Crystal	Case	Theory	Remark	Result
isolated neutral He–Mg atom pair	spin-polarized (unrestricted), lowest state found	scalar-relativistic r2SCAN	-	net number of unpaired spins (0.25 Å apart) 2; net number of unpaired spins (0.3 Å apart) 2; net number of unpaired spins (0.35 Å apart) 2; net number of unpaired spins (0.4 Å apart) 2; net number of unpaired spins (0.45 Å apart) 2; net number of unpaired spins (0.5 Å apart) 0.00
isolated neutral Mg–Pd atom pair	spin-polarized (unrestricted), lowest state found	scalar-relativistic r2SCAN	-	net number of unpaired spins (2.2 Å apart) 0.00
isolated neutral Rh–Ba atom pair	spin-polarized (unrestricted), lowest state found	scalar-relativistic r2SCAN	-	net number of unpaired spins (0.8 Å apart) 3; net number of unpaired spins (0.9 Å apart) 1; net number of unpaired spins (1 Å apart) 1; net number of unpaired spins (1.1 Å apart) 1; net number of unpaired spins (1.2 Å apart) 1; net number of unpaired spins (1.3 Å apart) 1
isolated neutral Sr–Lu atom pair	spin-polarized (unrestricted), lowest state found	scalar-relativistic r2SCAN	-	net number of unpaired spins (0.35 Å apart) 1; net number of unpaired spins (0.4 Å apart) 1; net number of unpaired spins (0.45 Å apart) 3; net number of unpaired spins (0.5 Å apart) 3; net number of unpaired spins (0.6 Å apart) 3; net number of unpaired spins (0.7 Å apart) 3
an isolated pair of neutral Xe and Hf atoms	lowest electronic state found, spin-unrestricted	scalar-relativistic Hartree-Fock	unlike r2SCAN's	net number of unpaired spins (0.45 Å apart) 2; net number of unpaired spins (1.3 Å apart) 4; net number of unpaired spins (1.5 Å apart) 4; net number of unpaired spins (1.6 Å apart) 4
an isolated pair of neutral Cs and Bi atoms	lowest electronic state found, spin-unrestricted	scalar-relativistic LDA	unlike r2SCAN's	net number of unpaired spins (0.7 Å apart) 2
homonuclear pair of neutral yttrium atoms in isolation	spin-polarized (unrestricted), lowest state found	scalar-relativistic Hartree-Fock	unlike r2SCAN's	net number of unpaired spins (1.1 Å apart) 4; net number of unpaired spins (2 Å apart) 4; net number of unpaired spins (2.2 Å apart) 4; net number of unpaired spins (2.6 Å apart) 2
an isolated pair of neutral Cr and Br atoms	lowest electronic state found, spin-unrestricted	scalar-relativistic r2SCAN	-	net number of unpaired spins (0.25 Å apart) 1; net number of unpaired spins (0.3 Å apart) 3; net number of unpaired spins (0.35 Å apart) 1; net number of unpaired spins (0.4 Å apart) 1; net number of unpaired spins (0.45 Å apart) 1; net number of unpaired spins (0.5 Å apart) 1
isolated neutral K–Nb atom pair	spin-polarized (unrestricted), lowest state found	scalar-relativistic r2SCAN	-	net number of unpaired spins (2.2 Å apart) 6; net number of unpaired spins (2.4 Å apart) 6; net number of unpaired spins (2.6 Å apart) 6
isolated neutral Sr–Ru atom pair	spin-polarized (unrestricted), lowest state found	scalar-relativistic Hartree-Fock	the basis may hold a barely bound electron too tightly; unlike r2SCAN's	net number of unpaired spins (0.4 Å apart) 2
isolated neutral Ni–Sr atom pair	spin-polarized (unrestricted), lowest state found	scalar-relativistic r2SCAN	-	net number of unpaired spins (2 Å apart) 0.00
isolated neutral Zn–Pb atom pair	spin-polarized (unrestricted), lowest state found	scalar-relativistic ωB97M-V	unlike r2SCAN's	net number of unpaired spins (0.35 Å apart) 4
isolated neutral Xe–Os atom pair	spin-polarized (unrestricted), lowest state found	scalar-relativistic CCSD(T)	less sure, as one determinant describes the pair poorly; unlike r2SCAN's	net number of unpaired spins (2.2 Å apart) 2
isolated neutral Zr–Ta atom pair	spin-polarized (unrestricted), lowest state found	scalar-relativistic LDA	unlike r2SCAN's	net number of unpaired spins (1.8 Å apart) 3; net number of unpaired spins (2 Å apart) 3
isolated neutral Al–Te atom pair	spin-polarized (unrestricted), lowest state found	scalar-relativistic r2SCAN	spin-contaminated, so the true ground state's may differ	net number of unpaired spins (0.5 Å apart) 1
isolated neutral P–Co atom pair	spin-polarized (unrestricted), lowest state found	scalar-relativistic ωB97M-V	unlike r2SCAN's	net number of unpaired spins (1.2 Å apart) 0.00; net number of unpaired spins (1.8 Å apart) 2; net number of unpaired spins (2 Å apart) 2
an isolated pair of neutral Cu and Nb atoms	lowest electronic state found, spin-unrestricted	scalar-relativistic r2SCAN	-	net number of unpaired spins (0.7 Å apart) 4; net number of unpaired spins (0.8 Å apart) 4; net number of unpaired spins (0.9 Å apart) 4; net number of unpaired spins (1 Å apart) 4; net number of unpaired spins (1.1 Å apart) 4; net number of unpaired spins (1.2 Å apart) 4
isolated neutral He–Fe atom pair	spin-polarized (unrestricted), lowest state found	scalar-relativistic CCSD(T)	unlike r2SCAN's	net number of unpaired spins (0.7 Å apart) 2; net number of unpaired spins (1.3 Å apart) 2
isolated neutral Ca–Te atom pair	spin-polarized (unrestricted), lowest state found	scalar-relativistic r2SCAN	-	net number of unpaired spins (1.2 Å apart) 2; net number of unpaired spins (1.3 Å apart) 2; net number of unpaired spins (1.4 Å apart) 2; net number of unpaired spins (1.5 Å apart) 0.00; net number of unpaired spins (1.6 Å apart) 0.00; net number of unpaired spins (1.8 Å apart) 0.00
isolated neutral B–Zn atom pair	spin-polarized (unrestricted), lowest state found	scalar-relativistic LDA	unlike r2SCAN's	net number of unpaired spins (1.5 Å apart) 1; net number of unpaired spins (1.6 Å apart) 1
an isolated pair of neutral Ir and Pb atoms	lowest electronic state found, spin-unrestricted	scalar-relativistic ωB97M-V	unlike r2SCAN's	net number of unpaired spins (0.45 Å apart) 3
isolated neutral La–Ta atom pair	spin-polarized (unrestricted), lowest state found	scalar-relativistic CCSD(T)	unlike r2SCAN's	net number of unpaired spins (1.5 Å apart) 2; net number of unpaired spins (1.6 Å apart) 2; net number of unpaired spins (1.8 Å apart) 2
isolated neutral Zr–Cd atom pair	spin-polarized (unrestricted), lowest state found	scalar-relativistic LDA	unlike r2SCAN's	net number of unpaired spins (0.5 Å apart) 4
isolated neutral Tc–Ir atom pair	spin-polarized (unrestricted), lowest state found	scalar-relativistic Hartree-Fock	unlike r2SCAN's	net number of unpaired spins (1.1 Å apart) 6; net number of unpaired spins (1.8 Å apart) 4